First-principles data

With HSE06, we obtain for the (01-1) surface plane of AgTiF6 (P-1, No. 2) (terminated by F over 2 F, from the bulk band edges) an IP of 10.3 eV.
With r2SCAN, we obtain for the (101) surface plane of ZnGa2GeN4 (I-42m, No. 121) (terminated by half a layer of Zn over N, from the bulk band edges) an IP of 5.9 eV.